CaFeOS (space group P63mc, No. 186) by DFT-r2SCAN => largest sphere-integrated spin magnetic moment 2.95 Bohr magnetons, energy change from the most favourable altermagnetic order to the most favourable competing order -184 meV per magnetic atom
BaGdZn3GaO7 (space group P63mc, No. 186) by DFT-r2SCAN => O 2p orbital occupancy per atom 5.2, normalized first moment of the occupied O 2p projected density of states about the VBM -2.41 eV
CaRhO3 (space group P21/m, No. 11) by DFT-r2SCAN => E_f -1.92 eV/atom
MgCrRh4In2 (space group P4/mmm, No. 123) by DFT-r2SCAN => volume 15.3 Å3/atom
KTl2InCl6 (space group R-3, No. 148) by r²SCAN+SOC => hole-band spin splitting 0.00 meV, valence-band linear Rashba/Dresselhaus spin-splitting coefficient 0.00 eV Å, magnitude of the conduction-band spin splitting 0.00 meV, spin-splitting parameter α of the conduction band 0.00 eV Å
Y3Rh7P2 (space group Cmmm, No. 65) by DFT-r2SCAN => P-site Vzz -1.85 ×10²¹ V/m², EFG asymmetry parameter η at the P site 0.04
K10PbHf3Mo12O48 (space group R-3, No. 148) by DFT-r2SCAN => minimum Mo–O interatomic distance 1.72 angstrom, minimum Hf–O interatomic distance 2.04 angstrom, minimum Pb–O interatomic distance 2.51 angstrom, minimum K–O interatomic distance 2.75 angstrom
CaYAl (space group P63/mmc) by DFT-r2SCAN => energy width ΔE of the hyperbolic window 0.00 eV, interband ε2 averaged over 800–2500 nm 33